DFT results

| formula | space group | system | functional | remark | result |
|---|---|---|---|---|---|
| zircon-type HfSiO4 | - | F(O), total spin moment of 1 μB in the 0 charge state and 0 μB in the -1 charge state | HISS | one charge is never the lowest (negative U); such values missed their lab check | vertical emission energy for radiative electron capture at charge state 0 0.54 eV; vertical photoionization energy for electron emission from charge state -1 4.69 eV; vertical emission energy for radiative capture of a hole by the defect in charge state -1 3.52 eV; vertical photoionization energy for hole emission from charge state 0 7.66 eV |
| α-Al2O3 | R-3c | Pt(i), total spin moment of 0 μB in the +4 charge state and 1 μB in the +3 charge state | hybrid DFT (HSE06) | the same atoms are lower as another defect; an unsure charge correction; such energies were too low in their lab check | vertical emission energy for radiative electron capture at charge state +4 4.13 eV; vertical photoionization energy for electron emission from charge state +3 7.67 eV; vertical emission energy for radiative capture of a hole by the defect in charge state +3 0.44 eV; vertical photoionization energy for hole emission from charge state +4 3.98 eV |
| ZnTe | - | Ni(Zn), total spin moment of 2 μB in the 0 charge state and 1 μB in the -1 charge state | DFT (r2SCAN) | such energies were too low in their lab check | vertical emission energy for radiative electron capture at charge state 0 0.76 eV; vertical photoionization energy for electron emission from charge state -1 1.05 eV; vertical emission energy for radiative capture of a hole by the defect in charge state -1 0.75 eV; vertical photoionization energy for hole emission from charge state 0 1.04 eV |
| Si | - | Te(Si)–Ge(Si), total spin moment of 0 μB in the +2 charge state and 1 μB in the +1 charge state | hybrid DFT (HSE06) | such energies were too low in their lab check | vertical emission energy for radiative electron capture at charge state +2 0.36 eV; vertical photoionization energy for electron emission from charge state +1 0.41 eV; vertical emission energy for radiative capture of a hole by the defect in charge state +1 0.73 eV; vertical photoionization energy for hole emission from charge state +2 0.78 eV |
| ZrSiO4 | I41/amd | vacancy of Si, net spin 1 μB at charge -1 and 0 μB at charge -2, in a metastable form at charge -1 | DFT (r2SCAN) | one charge is never the lowest (negative U); such energies were too low in their lab check | vertical emission energy for radiative electron capture at charge state -1 1.52 eV; vertical photoionization energy for electron emission from charge state -2 4.55 eV; vertical emission energy for radiative capture of a hole by the defect in charge state -2 0.69 eV; vertical photoionization energy for hole emission from charge state -1 3.71 eV |
| beta-Ga2O3 | C2/m | K on Ga's site, on the Ga site with 6 O neighbours at a mean 2.00 Å, net spin 1 μB at charge -1 and 0 μB at charge -2 | HISS | one charge is never the lowest (negative U); such values missed their lab check | vertical emission energy for radiative electron capture at charge state -1 1.76 eV; vertical photoionization energy for electron emission from charge state -2 4.48 eV |
| monoclinic ZrO2 | - | C(O), oxygen site having 3 zirconium neighbours, mean distance 2.09 Å, excess of spin-up over spin-down worth 0 μB at charge +4 and 1 μB at charge +3 | DD-r2SCAN | it has rearranged away from the named sites; the host also self-traps holes; such values missed their lab check | vertical emission energy for radiative capture of a hole by the defect in charge state +3 1.55 eV; vertical photoionization energy for hole emission from charge state +4 4.16 eV |
| rutile TiO2 | - | Ta(Ti), total spin moment of 0 μB in the +1 charge state and 1 μB in the 0 charge state | DD-r2SCAN | depends on the cell's size; the host also self-traps holes; such values missed their lab check | vertical emission energy for radiative capture of a hole by the defect in charge state 0 2.37 eV |